Simulation summary

baddeleyite-type hafnium oxide, tellurium at the oxygen position (TeO), net charge -1, electron spin 1/2, host O site with 3 bonds to Hf averaging 2.08 Å, symmetry close to C1; DD-PBE0 on HSE06 geometries; total spin-up minus spin-down population of the Hf atoms 0.68 electrons; total spin-up minus spin-down population of the O atoms 0.31 electrons; total spin-up minus spin-down population of the Te atoms 0.01 electrons